{"compound": "AlGa₅N₆", "space_group": "R3, No. 146", "method": "DFT (PBEsol)", "calculated maximum gap around the Fermi energy [eV]": 2.259, "calculated highest occupied to lowest unoccupied eigenvalue gap [eV]": 2.259}
{"compound": "AlGa₂InP₄", "space_group": "Amm2, No. 38", "system": "neutral P-on-In antisite defect, 32-site supercell", "method": "PBEsol+D3(BJ)", "calculated maximum gap around the Fermi energy [eV]": 0.676, "calculated highest occupied to lowest unoccupied eigenvalue gap [eV]": 0.030}
{"compound": "SnMg₂SiN₄", "space_group": "Ama2, No. 40", "system": "neutral Si-on-Sn antisite defect, 32-site supercell", "method": "HSE06@PBE", "calculated maximum gap around the Fermi energy [eV]": 2.094, "calculated highest occupied to lowest unoccupied eigenvalue gap [eV]": 2.094}
{"compound": "Mg₆S₂Se₃Te", "space_group": "P3m1, No. 156", "system": "Sb at the S position (site 1 of 2), 1 of 6 replaced", "method": "r2SCAN meta-GGA", "calculated maximum gap around the Fermi energy [eV]": 2.377, "calculated highest occupied to lowest unoccupied eigenvalue gap [eV]": 0.000}
{"compound": "Sn₃SiO₈", "space_group": "Cmmm, No. 65", "system": "neutral O vacancy (next to 3 Sn), 24-site supercell", "method": "DFT (PBEsol)", "calculated maximum gap around the Fermi energy [eV]": 1.358, "calculated highest occupied to lowest unoccupied eigenvalue gap [eV]": 1.358}
{"compound": "MgO", "space_group": "Fm-3m", "system": "P substituting for O, 1 in 16", "method": "HSE06 hybrid DFT", "calculated maximum gap around the Fermi energy [eV]": 3.987, "calculated highest occupied to lowest unoccupied eigenvalue gap [eV]": 0.000, "total spin magnetic moment of the cell [μ_B]": 1, "largest single-site spin moment (m_max) [μ_B]": 0.327, "measured": "undoped MgO (Fm-3m): band gap 7.7 eV (direct, optical)"}
{"compound": "HfZrTiGeO8", "space_group": "I-4", "system": "neutral O interstitial, 24-atom cell", "method": "HSE06 hybrid DFT", "calculated maximum gap around the Fermi energy [eV]": 4.817, "calculated highest occupied to lowest unoccupied eigenvalue gap [eV]": 4.817}
{"compound": "Al₄PAs₂Sb", "space_group": "Pmm2, No. 25", "method": "revPBE+D3(BJ)", "calculated maximum gap around the Fermi energy [eV]": 0.798, "calculated highest occupied to lowest unoccupied eigenvalue gap [eV]": 0.798}
{"compound": "SnHfO₄", "space_group": "Pmn2₁, No. 31", "system": "Pb at the Sn position, 1 of 4 replaced", "method": "HSE06@PBE", "calculated maximum gap around the Fermi energy [eV]": 3.007, "calculated highest occupied to lowest unoccupied eigenvalue gap [eV]": 3.007}
{"compound": "Sn₂ZrS₅Se", "space_group": "P3m1, No. 156", "system": "As at the S position (site 2 of 5), 2.86% As substitution", "method": "HSE06@PBE", "calculated maximum gap around the Fermi energy [eV]": 1.054, "calculated highest occupied to lowest unoccupied eigenvalue gap [eV]": 0.589, "total spin magnetic moment of the cell [μ_B]": 0.997, "largest single-site spin moment (m_max) [μ_B]": 0.167}
{"compound": "Pb3S2Se", "space_group": "P-1", "method": "r2SCAN meta-GGA", "calculated maximum gap around the Fermi energy [eV]": 0.673, "calculated highest occupied to lowest unoccupied eigenvalue gap [eV]": 0.673}
{"compound": "LuLa₃O₆", "space_group": "Cm, No. 8", "method": "HSE06 hybrid DFT", "calculated maximum gap around the Fermi energy [eV]": 5.408, "calculated highest occupied to lowest unoccupied eigenvalue gap [eV]": 5.408}
{"compound": "In2AlGaTe4", "space_group": "P3m1", "method": "PBEsol0", "calculated maximum gap around the Fermi energy [eV]": 1.829, "calculated highest occupied to lowest unoccupied eigenvalue gap [eV]": 1.829}
{"compound": "sodium antimonite", "space_group": "C2/c, No. 15", "method": "HSE06@PBE", "calculated maximum gap around the Fermi energy [eV]": 2.268, "calculated highest occupied to lowest unoccupied eigenvalue gap [eV]": 2.268}
{"compound": "Sc3In4GaBAl3N12", "space_group": "P3", "method": "DFT-LDA", "calculated maximum gap around the Fermi energy [eV]": 1.414, "calculated highest occupied to lowest unoccupied eigenvalue gap [eV]": 1.414}
{"compound": "Ga₂InScO₆", "space_group": "R3, No. 146", "system": "Sn at the In position, 1 of 4 replaced", "method": "RPBE", "calculated maximum gap around the Fermi energy [eV]": 2.722, "calculated highest occupied to lowest unoccupied eigenvalue gap [eV]": 0.000}
{"compound": "MoSSe", "system": "Bi at the Mo position (next to 4 S and 2 Se) in a sheet, 12.5% Bi substitution", "method": "DFT (PBEsol)", "remark": "doubtful: the moment doesn't fit the electron count, so bands are partly filled on this k-mesh", "calculated maximum gap around the Fermi energy [eV]": 0.377, "calculated highest occupied to lowest unoccupied eigenvalue gap [eV]": 0.000}
{"compound": "anatase TiO2", "space_group": "I41/amd", "method": "r2SCAN meta-GGA", "calculated maximum gap around the Fermi energy [eV]": 2.531, "calculated highest occupied to lowest unoccupied eigenvalue gap [eV]": 2.531, "measured": "band gap 3.2 eV (anatase, bulk value)"}
{"compound": "Ga₂YLuO₆", "space_group": "Imm2, No. 44", "method": "optB88-vdW", "calculated maximum gap around the Fermi energy [eV]": 3.886, "calculated highest occupied to lowest unoccupied eigenvalue gap [eV]": 3.886}
{"compound": "Al₂GaInO₆", "space_group": "Cm, No. 8", "system": "neutral O vacancy (next to 1 Al and 2 Ga), 30-site supercell", "method": "PBEsol+D3(BJ)", "calculated maximum gap around the Fermi energy [eV]": 2.771, "calculated highest occupied to lowest unoccupied eigenvalue gap [eV]": 2.771}
{"compound": "osmium monosilicide", "space_group": "R3, No. 146", "system": "biaxially strained by +1% in the (111) plane", "method": "PBEsol0", "calculated maximum gap around the Fermi energy [eV]": 1.947, "calculated highest occupied to lowest unoccupied eigenvalue gap [eV]": 1.947, "measured": "unstrained OsSi (cubic FeSi type, P213): band gap 0.34 eV (300 K)"}
{"compound": "Zr₃HfO₈", "space_group": "Pmm2, No. 25", "system": "neutral O vacancy (site 4 of 6), 24-site supercell", "method": "HSE06@PBE", "calculated maximum gap around the Fermi energy [eV]": 3.499, "calculated highest occupied to lowest unoccupied eigenvalue gap [eV]": 1.850}
{"compound": "Mg₂AsI", "space_group": "R3m, No. 160", "system": "neutral As vacancy, 28-site supercell", "method": "HSEsol", "calculated maximum gap around the Fermi energy [eV]": 1.871, "calculated highest occupied to lowest unoccupied eigenvalue gap [eV]": 0.147, "largest single-site spin moment (m_max) [μ_B]": 0.018}
{"compound": "2H-silicon carbide", "space_group": "P6₃mc, No. 186", "method": "HSE06@PBE", "calculated maximum gap around the Fermi energy [eV]": 3.223, "calculated highest occupied to lowest unoccupied eigenvalue gap [eV]": 3.223, "measured": "band gap 3.2 eV (2H)"}